With r2SCAN, we obtain for S at the Mo(110)/TaN(0001) coincidence interface with Ta-terminated WC-type TaN (energetically preferred interstitial site, solute coverage of one atom per 1.05 nm², surface unit cells matched 15:14, relative rotation 0.4°, 1.4% and -0.7% strain on TaN) (remark: not checked against measurements; an idealized interface, with no sites tried inside the TaN) a segregation energy from a substitutional site in bulk Mo (negative if bound) of -0.52 eV.
Calculations on bcc Mo symmetric tilt Σ9 (114)/[1-10] GB with Pb solute (Mo substitutional site, 2.1 Å off the boundary plane, 1 solute/0.84 nm²) with r2SCAN (remark: this method missed its lab check) yield a segregation energy from a substitutional site in bulk Mo (negative if bound) of -0.98 eV.